Q: What does r²SCAN give for hexagonal trilithium phosphide?
A: The hole mass (harmonic mean over directions) is 0.689 m_e.

Q: What does revPBE+D3(BJ) give for rutile tin(IV) oxide ((001) in-plane biaxial strain of +1.5%) (remark: doubtful: the gap is so narrow that the bands may be inverted)?
A: The hole mass (harmonic mean over directions) is 1.529 m_e.

Task: estimate the WC result for HfNiGe (F4̄3m, #216).
Answer: hole mass (harmonic mean over directions) 0.535 m_e

Q: What does PBEsol give for rocksalt common salt?
A: The hole mass (harmonic mean over directions) is 1.241 m_e, the shear modulus (Hill average) is 15.64 GPa, the Young's modulus (Hill average) is 39.23 GPa, the elastic constant C11 is 56.95 GPa and the elastic constant C12 is 11.44 GPa.
Measurements on it find a shear modulus of 14.8 GPa (treated as isotropic solid), a Young's modulus of 40 GPa (polycrystal, hot forged), a C11 of 49 GPa (rock salt) and a C12 of 12.6 GPa (single crystal, 300 K, adiabatic, ultrasonic).